Computed values

When the reaction Ga(C2H5)3(g) → Ga(C2H5)2* + C2H5* (dissociative adsorption; Ga(C2H5)2 goes to the N atom and C2H5 to the In atom) at two bonded surface atoms (bare In and bare N) on InN(10-10) surface without adsorbates (1.61 nm² supercell) is calculated with r2SCAN+rVV10, the Ga-N distance at the transition state (a bond that the reaction forms) is 2.02 Å, the C-In distance at the transition state (a bond that the reaction forms) is 2.73 Å, the Ga-C distance at the transition state (a bond that the reaction breaks) is 2.08 Å and the lower bound on the transition state's imaginary frequency is 73 cm-1.